formula & symmetry & case & method & remark & result \\
\hline
TaNiB2 & Pnma & electron carriers & r2SCAN+SOC & The undoped crystal's own electrons and holes change the coefficient by 10 μV/K or more up to 10²¹ per cm³ at 300 K, up to 10²¹ at 600 K and up to 10²¹ at 900 K, and the second set's often at heavier doping and lower temperature too. Those values, of which some even have their sign reversed, hang on the overlap, and on giving electrons and holes the same relaxation time. r2SCAN can close a real gap. HSE06 gives these bands no gap & thermopower at 300 K for a doping level of 1e+18 cm⁻³ 2 uV/K; thermopower at 300 K for a doping level of 1e+19 cm⁻³ 2 uV/K; thermopower at 300 K for a doping level of 1e+20 cm⁻³ 2 uV/K \\
Rb6AlS4 & P6_3mc & - & r2SCAN+rVV10 & - & EFG tensor eigenvalue V_zz for Al 0.36 ×10²¹ V/m²; aluminum electric field gradient (EFG) asymmetry parameter 0.01; Al quadrupolar coupling constant C_Q (absolute value) 1.27 MHz; highest ν_NQR(Al) 0.382 MHz \\
Na2Ti6O13 & C2/m & - & DFT-r2SCAN & - & √⟨u²⟩ per Cartesian component for Na at 298 K 0.213 angstrom; √⟨u²⟩ per Cartesian component for Ti at 298 K 0.068 angstrom; √⟨u²⟩ per Cartesian component for O at 298 K 0.090 angstrom \\
R-3c LaCuO3 (01-12) with an I4_1md TaP (001) overlayer & - & - & r2SCAN+rVV10 & the work of separation and contact potential missed their lab checks & W_sep 5.69 J m⁻²; work function of the film minus that of the substrate -1.88 eV \\